Simulation summary

Crystal	Theory	Shortest C-Ti distance (adsorbate C, surface Ti) [Å]	Shortest N-Ti distance (adsorbate N, surface Ti) [Å]	Internal C-H bond length of the adsorbate [Å]	Internal C-N bond length of the adsorbate [Å]
HCN on the N/Ti-terminated (100) surface of TiN	rev-vdW-DF2	2.17	2.07	1.10	1.25